SrRh6SiAs3 (P-6m2) by r2SCAN -> volume per atom 15.5 Å^3/atom
tetragonal V₂ReRu (No. 123) by r2SCAN -> volume per atom 13.6 Å^3/atom
Ba3Cu9Zn2 (Immm) by r2SCAN -> volume per atom 19.8 Å^3/atom
tetragonal YIrSi (No. 129) by r2SCAN -> volume per atom 18.9 Å^3/atom
triclinic MgBr₆ (No. 2) by r²SCAN+rVV10 -> volume per atom 29.6 Å^3/atom
ZrPd6Pt (P4/mmm) by r2SCAN -> volume per atom 15.5 Å^3/atom
orthorhombic SrAg₃Al₂ (No. 62) by r2SCAN -> volume per atom 21.5 Å^3/atom
Ba4Mg (I4/mmm) by r2SCAN -> volume per atom 57.8 Å^3/atom